Computed values

| Formula | Symmetry | Theory | Volume [Å³ per atom] |
|---|---|---|---|
| Rh₆LuY₂Ca₃ | Cmmm, no. 65 | r2SCAN+D3(BJ)-ATM | 19 |
| Cu₂Si | Cmcm, no. 63 | N12 | 12 |